Calculated properties

Task: estimate the r2SCAN+D3(BJ) result for GaAl₂Te₃ (space group C2/m).
Answer: E_f -0.43 eV atom⁻¹